Simulation summary

According to PBE+D3, AsCdPSn (space group I212121, No. 24) has a formation energy referenced to the I-42d phases of CdSnAs2 and CdSnP2 of 4.353 meV atom⁻¹.